CCSD(T)//PBE0-D3(BJ) gives the gas-phase reaction Si3H8 + H2O → SiH(SiH3)2(OH) + H2 (remark: not checked against measurements; the barrier from the reactants' complex may be much higher) an activation enthalpy at 298 K (one step, from separated reactants) of 158.5 kJ/mol. transition-state theory on HSE06-D3(BJ)//r2SCAN+rVV10 predicts that (cyclopentadienyl)tris(dimethylamido)zirconium adsorbed on a-Si₃N₄ with an areal density of 4.3 per nm² for NH₂ and 4.3 per nm² for NH (slab cell with a surface area of 1.16 nm²) (remark: not checked against measurements; one patch of a glass that a learned potential made; the slab has a lower form) has a Arrhenius activation energy of molecular desorption (250 °C) of 1.11 eV, a log10 of the rate constant of molecular desorption in s⁻¹ (150 °C) of 5.8, a log10 of the rate constant of molecular desorption in s⁻¹ (250 °C) of 8.4, a log10 of the rate constant of molecular desorption in s⁻¹ (350 °C) of 10.1 and a log10 of the rate constant of molecular desorption in s⁻¹ (450 °C) of 11.3. PBEsol predicts that B_i at the (101) twin in C54 TiSi₂ (area per solute 0.80 nm², axis convention a < b < c) (remark: not checked against measurements) has a Rice-Wang change in the work of separation per solute atom (negative if embrittling) (solute at its most stable site on either fracture surface) of -1.27 eV. PBE0-D3(BJ)/SMD//B3LYP-D4 with no outer waters predicts that the aqueous conversion of [WO2(C3H3O4)(OH)(H2O)] (distorted octahedral, singlet, ligand bound by 2 carboxyl O, protonated at carboxyl O) to [WO2(C3H3O4)(OH)(H2O)] (octahedral, singlet, ligand bound by 2 carboxyl O, protonated at carboxyl O) (ligand, in any protonation state: malonate) (remark: not checked against measurements) has a standard Gibbs energy change at 25 °C of 11.2 kJ/mol. rev-vdW-DF2 predicts that Pd_3 on clean monoclinic HfO₂(-111) (minimum-energy configuration found, non-reacted with the surface) (remark: the same calculation in r2SCAN+rVV10 missed its lab check) has a binding energy per atom against isolated adatoms (positive if bound) of 0.33 eV, an energy to detach one atom as an isolated adatom of 0.69 eV, an energy per atom relative to the bulk metal of 1.65 eV and a binding energy per atom against free atoms (positive if bound) of 2.38 eV. transition-state theory on rev-vdW-DF2//r2SCAN+rVV10 gives the reaction O-H* + SiMeCl3 → O-SiMeCl2* + HCl (first ligand exchange) on α-cristobalite SiO2(101) with 4.9 single silanols per nm² (1.63 nm² cell) (remark: r2SCAN+rVV10 missed its lab check on barriers) a log10 of the rate constant of crossing the barrier in s⁻¹ (from the adsorbed state, 300 °C) of 4.3 and a log10 of the rate constant of crossing the barrier in s⁻¹ (from the adsorbed state, 400 °C) of 5.3. r2SCAN + defect scattering theory gives a substitutional titanium impurity at the molybdenum site in cubic trimolybdenum silicide (Mo₃Si) (space group No. 223) (remark: not checked against measurements) a residual resistivity in the dilute limit of 3.36 μΩ cm per at.%. one-shot HSE06 on r2SCAN+rVV10 orbitals and geometries predicts that a free-standing ZrO₂ slab (parent phase: antipolar orthorhombic Pbca, orientation: (211), cation layers: 3) (indices based on a 10.1 × 5.3 × 5.1 Å unit cell, bare surfaces) (remark: not checked against measurements; the k-mesh can miss a band edge) has an ionisation energy (mean of both faces) of 7.76 eV, an electron affinity (mean of both faces) of 2.63 eV and a calculated band gap (counting any surface states) of 5.1 eV. ωB97M-V//ωB97X-D3(BJ) predicts that the gas-phase dissociation InMe(OMe)2⁺ → InMe(OMe)⁺ + OCH3 (remark: not checked against measurements) has a dissociation energy at 0 K of 1.14 eV. HSE06 on r2SCAN+rVV10 geometries gives yttrium-doped tetragonal HfO₂ (space group P42/nmc) with Y on 6.25% of its cation sites and compensating vacancies on 1.56% of its O sites (in-plane lattice fixed to the polar phase's (111) plane at +1% biaxial strain, most stable orientation of this phase, one Hf₃₀Y₂O₆₃ special quasirandom structure) (remark: not checked against measurements; the tetragonal cell is distorted, and is tetragonal only on average) a calculated band gap (counting any defect levels) of 6.0 eV. optB88-vdW//rev-vdW-DF2 predicts that the reaction Ti(cyclo[CCHCHCHCHCH])* → Ti* + cyclo[CCHCHCHCHCH]* on Al-terminated γ-TiAl(110) (remark: this method puts whole depositions too far uphill) has a reaction energy (each species adsorbed separately) of 1.68 eV. r2SCAN gives a substrate-free layer, 0.76 nm thick, parallel to the (110) plane of cubic copper (Cu) (space group No. 225) (6 atomic planes, ordered array of 5.5 O adatoms per nm² on the upper surface) (remark: not checked against measurements) an adsorption energy per O atom (against ½ O2, negative if bound, without zero-point energy) of -1.72 eV.